Q: What does LDA give for Cu2IrMg (P4/mmm, tetragonal)?
A: The density of states within about 0.2 eV of the Fermi level is 0.501 states/eV per atom and the mean Fermi velocity is 5.295 10⁵ m/s.

Task: estimate the r²SCAN result for RhRbF6 (R-3m, rhombohedral) (remark: without LO-TO splitting).
Answer: highest zone-center phonon frequency 645 cm-1

Q: What does GGA-PBEsol give for AuRbICl (R3m, rhombohedral)?
A: The density is 3.753 g/cm³, the mean distance to the nearest neighbour is 2.591 Å, the lattice constant a is 5.518 Å, the lattice constant c is 22.39 Å and the mean distance from the Rb site to its 6 nearest neighbours is 3.485 Å.

Task: estimate the GGA-PBEsol result for VInO4-V (biaxial ε_∥ = -0.75%, (100) plane).
Answer: energy relative to the unstrained cell 0.932 meV/atom and mean in-plane stress, positive in tension -1.824 GPa

Q: What does r²SCAN give for Zn3CdMg2Te6 (P3m1, trigonal) (biaxial ε_∥ = +2.4%, (0001) plane) (remark: without LO-TO splitting)?
A: The highest zone-center phonon frequency is 279 cm-1.

Q: What does GGA-PBEsol give for Al2CuAgTi2 (P-6m2, hexagonal)?
A: The formation energy is -0.24 eV/atom.

Task: estimate the SevenNet-0 (machine-learned potential) result for HfZrMoCu (P4mm) (remark: doubtful: it relaxed to a cell whose proportions differ from the given one's by over 8%).
Answer: bulk modulus 105 GPa

Q: What does r²SCAN give for SiO2 (Ibam, orthorhombic)?
A: The lattice constant a is 4.849 Å, the lattice constant b is 10.77 Å, the lattice constant c is 8.929 Å, the density is 2.568 g/cm³, the mean distance to the nearest neighbour is 1.609 Å and the mean distance from Si to its 4 nearest neighbours is 1.612 Å.
Measurements on SiO2 (amorphous, fused quartz) find a density of 2200 kg/m³ (298 K).

Task: estimate the TM result for ScGd3C (Pm-3m, cubic).
Answer: density of states within about 0.2 eV of the Fermi level 1.258 states/eV per atom, spin polarisation near the Fermi level 20.55 % and largest spin moment on one atom 6.945 μB

Q: What does PET-OMAD-S (machine-learned potential) give for TiTaMoRh (F-43m)?
A: The lowest optical phonon at the zone centre (negative if imaginary) is 158.3 cm⁻¹.

Q: What does GGA-PBEsol give for Cd5SSeTe3 (R3m, rhombohedral) (-1.6% strain applied along the [0001] axis)?
A: The calculated smallest direct gap is 0.183 eV.

Task: estimate the r2SCAN+D3(BJ)-ATM result for ZrNbCN (P21/m).
Answer: density of states within about 0.2 eV of the Fermi level 0.318 states/eV per atom